First-principles data

Crystal & Symmetry & System & Theory & Remark & Result & expt. \\
\hline
Si3Ge2Sn & P3m1, #156 & (11-20) surface, 8.1 Å film, hydrogen-capped & HSE06@PBE & - & E_vac − E_CBM 3.14 eV & - \\
cubic La2O3 & Ia-3 & - & LDA & doubtful: it includes the strain energy of another functional's geometry & E_form -3.62 eV atom⁻¹ & La2O3 (A-type hexagonal, P-3m1): formation enthalpy = -1793.7 kJ/mol, or -3.7181 eV/atom \\
PVO4 & I-4, #82 & (100) surface, 5.2 Å film & GGA-PBE & - & maximum atom-resolved spin moment 1.435 μ_B & - \\
GaInAl2O6 & R3, #146 & V_O (q = 0) defect (3-fold site), 40-atom cell, from the pure elements & LDA & doubtful: it includes the strain energy of another functional's geometry & formation enthalpy 6.26 eV & - \\
SnSiO4 & Pmn21 & (100) surface, 8.9 Å film & GGA-PBEsol & - & ionization energy 6.41 eV & - \\
ordered Ge0.25Si0.75O2 & C2/m, #12 & Ge_Si (q = 0) defect (site 2 of 2), 36-atom cell & HSE06@PBE & - & calculated widest band gap in the vicinity of the Fermi level 5.851 eV; calculated highest occupied to lowest unoccupied eigenvalue gap 5.851 eV & - \\
Ga4CaBaO8 & Imm2, #44 & V_Ga (q = 0) defect, 28-atom cell & PBE0@PBE & - & calculated widest band gap in the vicinity of the Fermi level 2.738 eV; calculated highest occupied to lowest unoccupied eigenvalue gap 1.901 eV; net spin magnetization integrated over the cell 3 μ_B; maximum atom-resolved spin moment 0.383 μ_B & - \\
zinc-blende SiGe & F-43m & (110) surface, 7.9 Å film, hydrogen-capped & HSE06@PBE & - & ionization energy 4.93 eV & - \\